With DFT-HSE06, we obtain for N on O's site next to N on O's site in HfO2 (Pca21) (charge +1, spin 1/2, on the O site with 3 Hf at a mean 2.10 Å and the O site with 3 Hf at a mean 2.10 Å, about C1 symmetry, nucleus: Hf with 5 O at 2.03 to 2.19 Å and 2 N at 2.05 to 2.19 Å, 2.05 Å from the atom with the most spin) (remark: the electron may be partly the host's own) a spin density integrated over the atom's Voronoi cell of -0.003 electrons and a d contribution to the site's PAW-sphere spin magnetisation of -0.006 electrons.

Calculations on Al on Si's site next to vanadium (V, which isn't a vacancy) on Si's site in 4H-SiC (P63mc) (4H polytype, charge -1, spin 1/2, on the hexagonal site of Si and the quasi-cubic site of Si, about Cs symmetry, nucleus: Si with 4 C at 1.86 to 1.89 Å, 3.1 Å from the atom with the most spin, mean of 4 alike) with r²SCAN on HSE06 geometries yield a spin density integrated over the atom's Voronoi cell of 0.009 electrons.